{"formula": "first-layer C_Si antisite with one dangling bond and three C nearest neighbors close to the SiO2 interface on the polar surfaces of 4H-SiC (model 4)", "case": "0.9 Å into the 4H-SiC from interface 1, the Si face, (0001), of 4H-SiC against SiO2, total charge +1, reaction: C-H → bare C + H in a nearby bond", "xc": "DFT-HSE06", "remark": "one path at one site in one model; the bonds that change differ from those named; this method missed its lab check", "energy of the final state relative to the neutral passivated site alone and a hole at the valence edge of 4H-SiC [eV]": 1.95}